Simulation summary

When the etch step H(g) → H (on its neighbour C), with the surface's C-C parted (the first reaction of H• near the C-C back bond of (*C)2(*CH)CH) on H-terminated diamond(100)-(2×1) with one H per dimer atom (1.01 nm² cell) is calculated with HSE06-D3(BJ)//r2SCAN+rVV10 (remark: not checked against measurements), the adsorption energy E_ads prior to reaction, with negative values for exothermic adsorption is -0.02 eV and the energy of reaction, separated reactants to product is 0.74 eV.
When the etch step CCl4(g) → CCl3 (near the surface, with no covalent bond to it) + Cl (on 2 Zr), where the CCl3 is held as a cation (CCl4 breaking its C-Cl bond) on clean m-ZrO2(001) (1.07 nm² cell) is calculated with r2SCAN+rVV10 (remark: not checked against measurements; the surface is metastable, as it has a lower form), the adsorption energy E_ads prior to reaction, with negative values for exothermic adsorption is -0.64 eV and the energy of reaction, separated reactants to product is -0.09 eV.
We ran r2SCAN+rVV10 on the reaction AsH2C(CH3)3(g) + Cl* → AsHC(CH3)3* + HCl(g) (exchange with a surface group; the molecule's H atom bonds to the surface group's Cl atom, and the rest of the molecule stays on the surface) at a surface Ga atom on otherwise uncovered (110) surface of GaAs (a neighbouring As bears H, 1.35 nm² cell) (remark: not checked against measurements) and found that its E_ads of the unreacted molecule (negative = bound) is -1.07 eV and its reaction energy with both reactants and products at infinite separation is 0.79 eV.
When the ligand transfer F* + Al(C2H5)3 → C2H5* + AlF(C2H5)2, which hands C2H5 to a top Si atom (originally bonded to 3 O and 1 F) on amorphous SiO2 with 4.1 F per nm² (1.45 nm² cell) is calculated with rev-vdW-DF2//r2SCAN+rVV10 (remark: not checked against measurements; one patch of a glass that a learned potential made; the surface is metastable, as it has a lower form), the adsorption energy E_ads prior to reaction, with negative values for exothermic adsorption is -0.58 eV, the energy of the separated products relative to the separated reactants is -0.85 eV, the ΔE_rxn (separated reactants → adsorbed products, before desorption) is -1.09 eV and the desorption energy of the product molecule is 0.24 eV.
When the etch step CH3F(g) → CH3 (on 1 O) + F (on 2 Sr), with the surface's Ti-O parted (CH3F breaking its C-F bond) on (001)-oriented tetragonal SrTiO3 with a clean SrO-terminated surface (1.21 nm² cell) is calculated with rev-vdW-DF2//r2SCAN+rVV10 (remark: not checked against measurements), the adsorption energy E_ads prior to reaction, with negative values for exothermic adsorption is -0.37 eV and the energy of reaction, separated reactants to product is -1.61 eV.
When the reaction Ge-H* + AlCl3 → Ge-Cl* + AlHCl2 (ligand's swap with surface hydrogen) on Ge(100)-(2×1), with one H on each dimer atom (1.28 nm² cell) is calculated with ωB97M-V//r2SCAN+rVV10 with a CCSD(T) cluster correction (remark: not checked against measurements), the E_ads of the unreacted molecule (negative = bound) is -0.88 eV, the reaction energy with both reactants and products at infinite separation is 0.78 eV, the ΔE_rxn from the separated reactants to the adsorbed products, prior to desorption is -0.33 eV and the desorption energy E_des (gaseous product) is 1.11 eV.
When the reaction N-H* + AlBr3 → N-AlBr2* + HBr (first ligand exchange) on β-Si3N4(0001) with 6.0 NH2 and 6.0 NH per nm² (1.50 nm² cell) is calculated with r2SCAN+rVV10 (remark: not checked against measurements), the binding energy of the reactant to the surface (negative if bound) is -2.38 eV, the E_rxn (non-interacting reactants to non-interacting products) is -0.56 eV, the reaction energy from separated reactants to separated products at the most favorable site found is -0.79 eV, the energy of the adsorbed products relative to the separated reactants, prior to desorption is -1.00 eV and the desorption energy of the gaseous byproduct is 0.44 eV.
When the reaction H2(g) + C2H5* → H* + C2H6(g) (exchange with a surface group; the molecule's H atom bonds to the surface group's C atom, and the rest of the molecule stays on the surface) at a surface Al atom on otherwise clean AlN(10-10) (a neighbouring N bears H, 1.23 nm² cell) is calculated with RPBE//r2SCAN+rVV10 (remark: not checked against measurements), the E_ads of the unreacted molecule (negative = bound) is -0.05 eV, the reaction energy with both reactants and products at infinite separation is -0.56 eV, the ΔE_rxn from the separated reactants to the adsorbed products, prior to desorption is -0.46 eV and the desorption energy E_des (gaseous product) is -0.10 eV.
When the ligand transfer F* + WCl6 → Cl* + WFCl5, which hands Cl to a top Hf atom (originally bonded to 6 F) on HfF4(100) (1.52 nm² cell) is calculated with r2SCAN+rVV10 (remark: not checked against measurements), the adsorption energy E_ads prior to reaction, with negative values for exothermic adsorption is -0.90 eV, the energy of the separated products relative to the separated reactants is -0.02 eV, the ΔE_rxn (separated reactants → adsorbed products, before desorption) is -0.89 eV and the desorption energy of the product molecule is 0.86 eV.
When the reaction Ru(dmbd)(CO)3 → C9H9O3Ru* + H* (dissociative adsorption; dmbd = 2,3-dimethylbutadiene) on bare Pt(111) facet (1.07 nm² cell) is calculated with r2SCAN+rVV10 (remark: not checked against measurements; a bond of the adsorbed molecule has already changed; its electronic state is in doubt), the E_ads of the unreacted molecule (negative = bound) is -2.94 eV.
We ran rev-vdW-DF2//r2SCAN+rVV10 on the reaction O-SnBr3* + H2O → O-SnBr2(OH)* + HBr (co-reactant's ligand exchange; following O-H* + SnBr4 → O-SnBr3* + HBr; the grafted Sn is bonded to one O and one OH of the surface) on hydroxylated wurtzite ZnO(0001), with 5.6 bridging OH per nm² (1.08 nm² cell) (remark: not checked against measurements; the polar slab has an unscreened field; the reference surface relaxed to a lower form) and found that its E_ads of the unreacted molecule (negative = bound) is -1.23 eV.
When the reaction Ga(CH3)3(g) → Ga(CH3)2* + CH3* (dissociative adsorption; Ga(CH3)2 goes to the N atom and CH3 to the In atom) at two top atoms that face each other across a trough (bare In and bare N) on bare InN(10-10) (1.61 nm² cell) is calculated with HSE06-D3(BJ)//r2SCAN+rVV10 (remark: not checked against measurements), the E_ads of the unreacted molecule (negative = bound) is -2.03 eV and the product energy referenced to the separated reactants is -2.24 eV.
When the reaction Si2H6(g) + H* → Si2H5* + H2(g) (exchange with a surface group; the molecule's Si atom gives one of its own H atoms to the leaving group, and takes the surface's) at a surface Sn atom next to Ge on H-covered Ge(001)-2×1 (2.56 nm² cell) is calculated with ωB97M-V//r2SCAN+rVV10 with a CCSD(T) cluster correction (remark: not checked against measurements), the E_ads of the unreacted molecule (negative = bound) is -0.46 eV, the reaction energy with both reactants and products at infinite separation is -0.58 eV, the ΔE_rxn from the separated reactants to the adsorbed products, prior to desorption is -0.65 eV and the desorption energy E_des (gaseous product) is 0.07 eV.
When the reaction O-AlMe2* + N2O → O-AlMe(OMe)* + N2 (oxidant's insertion; following O-H* + AlMe3 → O-AlMe2* + CH4; the grafted Al is bonded to one O and one OH of the surface) on hydroxylated alpha-Al2O3 (0001) surface with 15.3 bridging OH groups per square nanometre (1.37 nm² cell) is calculated with RPBE//r2SCAN+rVV10 (remark: not checked against measurements), the E_ads of the unreacted molecule (negative = bound) is 0.05 eV, the reaction energy with both reactants and products at infinite separation is -2.72 eV, the reaction energy at the most stable site found, from separated reactants to separated products is -3.11 eV, the ΔE_rxn from the separated reactants to the adsorbed products, prior to desorption is -2.67 eV and the desorption energy E_des (gaseous product) is -0.05 eV.
When the etch step (*Ge)2(*SiH)Ge• + HBr(g) → (*Ge)2(*SiH)GeBr + H(g) (the dangling bond taking Br from HBr) on (2×1) Si0.5Ge0.5(100) with one hydrogen atom chemisorbed on each atom of the surface dimers (1.22 nm² cell) is calculated with HSE06-D3(BJ)//r2SCAN+rVV10 with a CCSD(T) cluster correction (remark: not checked against measurements; one random arrangement of the alloy), the adsorption energy ΔE_ads of the unreacted species (more negative = more strongly bound) is -0.17 eV, the E_rxn (non-interacting products minus non-interacting reactants) is 0.59 eV, the ΔE (separated reactants → adsorbed products) is 0.58 eV and the desorption energy E_des of the volatile product is 0.01 eV.
We ran r2SCAN+rVV10 on the reaction AlCl3 → AlCl2* + Cl* (dissociative adsorption) on bare anatase TiO2(101) (1.16 nm² cell) (remark: not checked against measurements) and found that its binding energy of the reactant to the surface (negative if bound) is -2.74 eV, its final-state energy referenced to the separated reactants is -2.65 eV and its reaction energy referenced to the separated reactants, for the most favourable site found is -2.81 eV.
We ran RPBE//r2SCAN+rVV10 on the reaction AsH2C(CH3)3(g) → AsHC(CH3)3* + H* (dissociative adsorption; AsHC(CH3)3 goes to the Ga atom and H to the P atom) at the two atoms of one dimer (bare Ga and bare P) on clean GaP(001)-2×4 with mixed dimers (2.36 nm² cell) (remark: not checked against measurements) and found that its binding energy of the reactant to the surface (negative if bound) is -0.21 eV and its final-state energy referenced to the separated reactants is -0.46 eV.
When the ligand transfer F* + SiCl4 → Cl* + SiFCl3, which hands Cl to a top Zr atom (originally bonded to 6 F; already with 2 Cl in place of as many F) on β-ZrF4(100) (1.54 nm² cell) is calculated with RPBE//r2SCAN+rVV10 (remark: not checked against measurements), the adsorption energy E_ads prior to reaction, with negative values for exothermic adsorption is 0.51 eV and the ΔE_rxn (separated reactants → adsorbed products, before desorption) is 1.53 eV.
We ran ωB97M-V//r2SCAN+rVV10 on the ligand transfer F* + SiCl(CH3)3 → Cl* + SiF(CH3)3, which hands Cl to a top Ga atom (originally bonded to 3 F and 2 O) on fluorinated β-Ga2O3(010), with 11.6 F per nm² (1.37 nm² cell) (remark: not checked against measurements; the surface is metastable, as it has a lower form) and found that its adsorption energy E_ads prior to reaction, with negative values for exothermic adsorption is -1.03 eV, its energy of the separated products relative to the separated reactants is -0.77 eV, its ΔE_rxn (separated reactants → adsorbed products, before desorption) is -1.72 eV and its desorption energy of the product molecule is 0.95 eV.
We ran HSE06-D3(BJ)//r2SCAN+rVV10 on the ligand transfer F* + AlCl(CH3)2 → CH3* + AlFCl(CH3), which hands CH3 to a top Al atom (originally bonded to 6 F; already with 2 CH3 in place of as many F) on alpha-AlF3 (01-12), 6-fold coordinated site (1.92 nm² cell) (remark: not checked against measurements) and found that its adsorption energy E_ads prior to reaction, with negative values for exothermic adsorption is -2.04 eV.
When the ligand transfer F* + SiF2Cl2 → Cl* + SiF3Cl, which hands Cl to a top Li atom (originally bonded to 5 F) on LiF (100) surface (1.18 nm² cell) is calculated with r2SCAN+rVV10 (remark: not checked against measurements), the adsorption energy E_ads prior to reaction, with negative values for exothermic adsorption is -0.45 eV, the energy of the separated products relative to the separated reactants is -0.27 eV, the ΔE_rxn (separated reactants → adsorbed products, before desorption) is -0.60 eV and the desorption energy of the product molecule is 0.33 eV.
We ran r2SCAN+rVV10 on the reaction O-SnI3* + H2O → O-SnI2(OH)* + HI (co-reactant's ligand exchange; following O-H* + SnI4 → O-SnI3* + HI; the grafted Sn is bonded to one O and one OH of the surface) on hydroxylated rutile SnO2(110), with 4.7 terminal OH and 4.7 bridging OH per nm² (1.29 nm² cell) (remark: not checked against measurements; sensitive to the slab's thickness) and found that its binding energy of the reactant to the surface (negative if bound) is -0.71 eV, its E_rxn (non-interacting reactants to non-interacting products) is 0.75 eV, its reaction energy from separated reactants to separated products at the most favorable site found is 0.52 eV, its energy of the adsorbed products relative to the separated reactants, prior to desorption is 0.47 eV and its desorption energy of the gaseous byproduct is 0.28 eV.
We ran RPBE//r2SCAN+rVV10 on the etch step CH3F(g) → CH3 (on 1 Ti) + F (on 1 Ti) (CH3F breaking its C-F bond) on bare TiC(100) surface (1.21 nm² cell) (remark: not checked against measurements) and found that its adsorption energy E_ads prior to reaction, with negative values for exothermic adsorption is 0.08 eV, its energy of reaction, separated reactants to product is 0.96 eV and its reaction energy ΔE for the same dissociation step (most stable product found relative to the isolated reactants, possibly bonded differently than in the equation) is -0.79 eV.
When the reaction Si3H8(g) → SiH(SiH3)2* + H* (dissociative adsorption; SiH(SiH3)2 goes to the Si adatom and H to the Si rest atom) at an adatom and the nearest rest atom (bare Si and bare Si) on clean Si(111) 2×2 adatom structure (1.54 nm² cell) is calculated with rev-vdW-DF2//r2SCAN+rVV10 (remark: not checked against measurements), the binding energy of the reactant to the surface (negative if bound) is -0.49 eV and the final-state energy referenced to the separated reactants is -2.03 eV.
When the etch step (*Si)3CH + Br(g) → (*Si)3C• + HBr(g) (Br• taking H) on 4H-SiC(000-1) with one H on each top C atom (0.98 nm² cell) is calculated with RPBE//r2SCAN+rVV10 (remark: not checked against measurements; on the hexagonally stacked one of this polytype's two terraces; the gas has taken charge in one state, which semilocal DFT tends to put too low; without the halogen atom's spin-orbit coupling), the adsorption energy E_ads prior to reaction, with negative values for exothermic adsorption is -0.77 eV.
When the reaction O-H* + TaCl5 → O-TaCl4* + HCl (first ligand exchange) on amorphous HfO2 with a surface OH concentration of 6.7 per nm² (1.19 nm² cell) is calculated with r2SCAN+rVV10 (remark: not checked against measurements; one patch of a glass that a learned potential made; other bonds change too), the E_ads of the unreacted molecule (negative = bound) is -2.39 eV.
When the ligand transfer F* + Al(CH3)3 → CH3* + AlF(CH3)2, which hands CH3 to a top In atom (originally bonded to 3 O and 3 F) on fluorinated bixbyite In2O3(111), with 3.4 F per nm² (1.78 nm² cell) is calculated with HSE06-D3(BJ)//r2SCAN+rVV10 (remark: not checked against measurements; the reagent may bind far more strongly at the surface's O), the adsorption energy E_ads prior to reaction, with negative values for exothermic adsorption is -1.81 eV.
When the ligand transfer F* + SiCl(CH3)3 → Cl* + SiF(CH3)3, which hands Cl to a top Zn atom (originally bonded to 5 F) on ZnF2 (110) surface (1.65 nm² cell) is calculated with RPBE//r2SCAN+rVV10 (remark: not checked against measurements), the adsorption energy E_ads prior to reaction, with negative values for exothermic adsorption is 0.14 eV, the energy of the separated products relative to the separated reactants is -0.29 eV, the ΔE_rxn (separated reactants → adsorbed products, before desorption) is 0.15 eV, the desorption energy of the product molecule is -0.44 eV and the reaction energy ΔE = E(separated products) − E(separated reactants), lowest-energy surface structure found is -0.43 eV.
We ran RPBE//r2SCAN+rVV10 on the reaction O-H* + SiH3(NiPr2) → O-SiH3* + HNiPr2 (first ligand exchange) on TiN(111), with a full layer of O in the places of the next N, and H on one O in three (0.93 nm² cell) (remark: not checked against measurements) and found that its E_ads of the unreacted molecule (negative = bound) is 0.38 eV, its reaction energy with both reactants and products at infinite separation is -0.43 eV, its reaction energy at the most stable site found, from separated reactants to separated products is -0.56 eV, its ΔE_rxn from the separated reactants to the adsorbed products, prior to desorption is 0.00 eV and its desorption energy E_des (gaseous product) is -0.43 eV.
We ran rev-vdW-DF2//r2SCAN+rVV10 on the reaction Si2H6(g) → SiH3* + SiH3* (dissociative adsorption; SiH3 goes to the In atom and SiH3 to the P atom) at two bonded surface atoms (bare In and bare P) on bare InP (110) surface (1.47 nm² cell) (remark: not checked against measurements) and found that its binding energy of the reactant to the surface (negative if bound) is -0.58 eV and its final-state energy referenced to the separated reactants is -1.13 eV.
When the reaction NH3 → NH2* + H* (dissociative adsorption) on bare W(110) facet (1.13 nm² cell) is calculated with r2SCAN+rVV10 (remark: not checked against measurements), the E_ads of the unreacted molecule (negative = bound) is -1.34 eV and the product energy referenced to the separated reactants is -2.30 eV.
We ran r2SCAN+rVV10 on the etch step SF6(g) → F (on 1 W) + SF5 (on 1 O) (SF6 breaking its S-F bond) on bare monoclinic WO3(001) (1.08 nm² cell) (remark: not checked against measurements) and found that its adsorption energy E_ads prior to reaction, with negative values for exothermic adsorption is -0.48 eV, its energy of reaction, separated reactants to product is -0.39 eV and its reaction energy ΔE for the same dissociation step (most stable product found relative to the isolated reactants, possibly bonded differently than in the equation) is -0.56 eV.